DFT results

MoOCl4 adsorbed on W(110), with half a layer of O in threefold hollows (2×1), coverage 0.88 per nm², intact / r2SCAN+rVV10 (remark: partly dissociated, with a bond stretched by over 18%; at best metastable, as a reacted form is lower in r2SCAN+rVV10; a bond of the surface opens) / shortest bond from adsorbate Mo to surface W 2.77 Å / shortest bond from adsorbate Cl to surface W 2.46 Å / shortest bond from adsorbate O to surface W 2.04 Å / largest change in Mo-O bond length on adsorption 0.304 Å / largest change in Mo-Cl bond length on adsorption 0.300 Å